First-principles data

V4N3, (100) film, about 8 Å thick by BEEF-vdW -> WF 3.75 eV
PtAg5(10-10) [P-62m], 4.3 Å film by PBEsol -> WF 4.56 eV
Zr3Nb2N5(100) [C2/m], 13.8 Å film by HSE06 -> WF 4.67 eV
AgBO2 (silver metaborate) [C2/c] by r2SCAN+D3(BJ) -> electron band mass 0.70 m0
Pb5SnSe6 [P-3m1], neutral vacancy on the selenium sublattice (V(Se)) (site 2 of 3), 36-atom cell by HSE12s -> calculated gap between the highest occupied and lowest unoccupied levels 0.336 eV
ZnSe (zinc selenide) [P42/mnm], phosphorus atom occupying a selenium lattice site (P(Se)), 1 in 16 by r2SCAN+SOC (remark: doubtful: it includes the strain energy of another functional's geometry) -> energy of substitution 2.17 eV
Ti2Nb [I4/mmm] by PBEsol -> enthalpy of formation 0.05 eV/atom
La2YPt2 [P4/mbm], neutral yttrium on the lanthanum site (Y(La)), 30-atom cell, from the pure elements by MACE-MPA-0 (machine-learned potential) -> E_f -0.06 eV
Y2ScIrGa3Ge2 [Amm2] by PET-MAD-S 1.6 (machine-learned potential) -> average volume per atom 18.8 Å^3/atom
Sr2MgIn7 [P-4m2], neutral interstitial argon atom (Ar(i)), 30-atom cell by PBEsol -> DOS within ~0.4 eV of EF 0.312 states/eV per atom
SrAg2In5, thin film exposing the (010) face, about 12 Å thick (on the ordered crystal's own axes), with Tl for the outermost In by HSE03 -> calculated energy band gap 0.00 eV
Sc6CoAg2 [Amm2], neutral Ag vacancy, 27-atom cell by r2SCAN (remark: doubtful: the result may have an error that comes from the set-up or the analysis) -> mean outward NN displacement Δr around the defect -0.041 Å